DFT results

| Crystal | Space group | Method | Energy relative to the ordered F$\bar{4}$3m structure [meV atom⁻¹] |
|---|---|---|---|
| tetragonal BaSrHfZrO$_{6}$ | #131 | SevenNet-l3i5 (machine-learned potential) | 1.081 |